Computed values

Within r2SCAN+rVV10, ordered RbIn0.5Ga0.5Te2 [I-42m] is found to have a ΔHf of -0.87 eV/atom.
Within r2SCAN, a neutral vacant O site (Va_{O}) in MgV2O4 [I4_1/amd] (O-rich) is found to have an E_form of 5.99 eV.
Within r2SCAN+rVV10, CdBe3Se4 [I-42m] is found to have a G-modulus of 39 GPa and a modulus of elasticity of 99 GPa.
Within r2SCAN, Pb2TiOF6 [P1] is found to have a mean atomic volume of 14.4 A^3/atom.
Na2SeS4 [P21/c] was studied in r2SCAN+rVV10, where its ΔHf equals -0.57 eV/atom.
PtTl [P6/mmm] was studied in r2SCAN, where its mean atomic volume equals 21.9 A^3/atom.
MgVOsIr [Pmma] was studied in r2SCAN, where its compression modulus equals 213 GPa.
Within r2SCAN, the (001) surface of Ta2Mo16H3Te24 [P-1] is found to have a surface energy per unit area of 0.29 J m-2.
Within r2SCAN, Ca6Hf13N19 [R-3] is found to have a compression modulus of 213 GPa.
Within r2SCAN+rVV10, the (0001) surface of Sr4Te3Cl2 [P-3m1] is found to have an IE (semilocal DFT) of 5.33 eV and a CBM depth below vacuum (semi-local functional) of 2.92 eV.
MgZnBe3Se3S2 [Cmc2_1] was studied in r2SCAN+rVV10, where its D_calc equals 3.75 g/cm^3 and its energy of cohesion equals 4.02 eV/atom.
LaYSe3 [Cmcm] was studied in r2SCAN+rVV10, where its ΔHf equals -2.29 eV/atom.
LaBiO [P4/nmm] (compare: mixture) was studied in PBEsol, where its PBEsol equilibrium volume equals 23.96 A^3/atom and its E_form at the PBEsol level equals -2.246 eV/atom.
V4Mn5Co [P4/m] was studied in r2SCAN, where its maximum local magnetic moment equals 2.80 μ_B, its saturation magnetic polarisation Js equals 0.50 T and its absolute value of the spin polarization at EF equals 23 %.
Within r2SCAN, Sr2SnO3 [P2_1/c] is found to have a ΔHf of -2.46 eV/atom.
Ba2B2O5 [P-1] was studied in r2SCAN, where its total magnetic moment per atom equals 0.00 μ_B/atom.
Ca3MgSe4 [Cmmm] was studied in r2SCAN+rVV10, where its ΔHf equals -2.09 eV/atom.
ordered Sr0.5Ca0.5UO4 [P2_1/m] was studied in HSE06, where its computed direct band gap equals 3.65 eV.
Within r2SCAN+rVV10, Cs2TlBr5 [Pnma] is found to have a compression modulus of 13 GPa.
MgHfZr2N4 [P4/mmm] (temperature: 1600) was studied in PET-MAD, by classical dynamics, where its average linear CTE (300–1600 K, MD with a universal MLIP) equals 9.3 ×10⁻⁶ K⁻¹.
Within r2SCAN, the (010) surface of ThHfTa2N6 [Pmc21] is found to have a surface energy per unit area of 1.28 J m-2.
Ag2CuAsSe4 [I-4] was studied in r2SCAN+rVV10, where its ΔHf equals -0.11 eV/atom.
Within HSE06, YbBe11Se12 [P31m] is found to have a computed bandgap of 2.45 eV.
Within r2SCAN, TiV4HgCd2 [P4/nmm] is found to have a D_calc of 8.15 g/cm^3, an E_hull (compound itself excluded from the hull) of 46 meV per atom, an energy of cohesion of 3.23 eV/atom and a DOS at EF of 1.02 per eV per atom.